Simulation summary

Task: estimate the r2SCAN+rVV10 result for Cu2HgSnTe2Se2 (C2).
Answer: calculated fundamental gap including spin–orbit effects 0.00 eV

Task: estimate the r2SCAN meta-GGA result for Sr3AgPtO6 (R-3c).
Answer: calculated fundamental gap including spin–orbit effects 0.00 eV

Task: estimate the r2SCAN meta-GGA result for ZnWN2 (P63mc).
Answer: calculated fundamental gap including spin–orbit effects 0.00 eV

Q: What does r2SCAN meta-GGA give for L10 NiPt (P4/mmm)?
A: The calculated fundamental gap including spin–orbit effects is 0.00 eV.
Experimentally, Pt0.5Ni0.5 (alloy, disordered fcc, Fm-3m) has a band gap of 0 eV (a metal, no gap).